Simulation summary

Within r2SCAN, a (102) slab of V4Mn3Os (space group Pmmm, orthorhombic) is found to have a surface energy of 2.66 J/m2.